First-principles data

Within r2SCAN+rVV10 with HSE06 band edges, Ga on Cd's site in CdGaSbS (R3m) (in the growth that favours it most) (remark: further charges may be stable) is found to have a formation energy ΔEf with the Fermi level at the center of the bandgap of 0.76 eV.
Within r²SCAN, a (001)-oriented monoclinic YCa₂SrS₄ surface (P2/m) (outermost layer half a plane of SrCa, subsurface 2 S) is found to have a half the trace of the surface stress tensor (tensile positive) of 0.2 N/m.
a (101̄1)-oriented rhombohedral WIn₆O₁₂ surface (R3̄) (outermost layer InO₂, subsurface In, from the bulk band edges) was studied in HSE06, where its ionization energy equals 7.9 eV.
V_Se in monoclinic AuAgTeSe₃ (P2₁/m) (lattice site 2e (0.4, 0.25, 0.35), growth environment where the defect forms most readily) was studied in r2SCAN+rVV10 with HSE06 band edges (remark: further charges may be stable), where its formation energy ΔEf with the Fermi level at the center of the bandgap equals 1.37 eV.
Mg_Cu in orthorhombic CdCu₂GeTe₂Se₂ (Fmm2) was studied in r2SCAN+rVV10 with HSE06 band edges, where its E(1+/0) - E_VBM equals 0.59 eV and its E_CBM - E(1+/0) equals 0.02 eV.
a (211)-oriented cubic Pd₃LaS₄ surface (Pm3̄n) (outermost layer half a plane of S, subsurface Pd) was studied in r²SCAN, where its electron work function equals 4.8 eV.
a (110)-oriented orthorhombic Sc₃SbO₇ surface (C222₁) (outermost layer half a plane of O, subsurface 2 O, O, Sc₂Sb₂, O, 2 O, 2 O and O, from the bulk band edges) was studied in r²SCAN, where its ionization energy equals 7.1 eV.
Within r2SCAN+rVV10, Ag and Zn on each other's sites in tetragonal AlZn₂AgTe₄ (I4̄2m) (charge: 0) is found to have an energy cost of swapping two nearby atoms of 0.27 eV.
Within HSE06, In_Cd in tetragonal ordered Mg₀.₄Cd₀.₆Se (I4̄m2) (atomic position 4e: 0, 0, 0.2) is found to have an E(1+/0) - E_VBM of 2.22 eV and an E_CBM - E(1+/0) of 0.03 eV.
V_Mg (q = 0) in hexagonal GaMgLa (P6̄2m) (Mg-rich growth conditions) was studied in r²SCAN, where its energy of formation equals 1.5 eV.
Cl_O in triclinic ordered Hf₀.₇₅Ti₀.₂₅O₂ (P1̄) (on the 2i (0.43, 0.66, 0.92) site) was studied in HSE06 (remark: further charges may be stable), where its E(1+/0) - E_VBM equals 3.52 eV and its E_CBM - E(1+/0) equals 1.15 eV.
Within r2SCAN with HSE06 band edges, Si_P in wurtzite BP (in the growth limit that most favours this defect) is found to have a formation energy ΔEf with the Fermi level at the center of the bandgap of 0.65 eV.
a (0001)-oriented alpha-Sr₃P₂O₈ surface (outermost layer Sr, subsurface 3 O, from the bulk band edges) was studied in HSE06, where its ionization energy equals 5.4 eV.
Within HSE06, the v_O–v_O center in monoclinic HfO₂ is found to have an E(1+/0) - E_VBM of 4.12 eV, an E_CBM - E(1+/0) of 1.57 eV, an E(0/1-) - E_VBM of 4.91 eV, an E_CBM - E(0/1-) of 0.78 eV, an E(1-/2-) - E_VBM of 5.30 eV and an E_CBM - E(1-/2-) of 0.39 eV.
Within HSE06, the Zn_Ga–Zn_Ga center in cubic GaSb is found to have an E_bind (Zn_Ga (q = -1) + Zn_Ga (q = -1) → (Zn_Ga–Zn_Ga) (q = -2), positive = bound) of -0.23 eV.
a (103)-oriented tetragonal AlGa₂Ag₃Se₆ surface (I4̄) (outermost layer 3 Se, subsurface 3 Ga, from the bulk band edges) was studied in r²SCAN, where its ionization energy equals 5.8 eV.